Computed values

crystal & space group & method & volume [Å³/atom] \\
\hline
tetragonal C2NbTi & P4/mmm, no. 123 & PBEsol & 10.5 \\